[DD-PBE0 on HSE06 geometries] alpha-quartz SiO2, Na interstitial adjacent to Mg incorporated on the Si sublattice, charge 0, spin 1/2, about C1 symmetry, nucleus: Mg with 4 O at 1.82 to 1.97 Å, part of the defect, 1.97 Å from the atom with the most spin (remark: the isotropic part lacks core polarization): ²⁵Mg Fermi contact term a_iso = 4.34 MHz, anisotropic ²⁵Mg hyperfine coupling constant b (A∥ = a + 2b) = 0.13 MHz
[HSE06 hybrid DFT] Mg1 O1 (Fm-3m), Na incorporated on the Mg sublattice adjacent to B incorporated on the Mg sublattice, charge +1, spin 1/2, about C1 symmetry, nucleus: Mg with 6 O at 2.05 to 2.15 Å, 2.15 Å from the atom with the most spin (remark: the isotropic part lacks core polarization): ²⁵Mg Fermi contact term a_iso = 1.96 MHz, anisotropic ²⁵Mg hyperfine coupling constant b (A∥ = a + 2b) = -0.27 MHz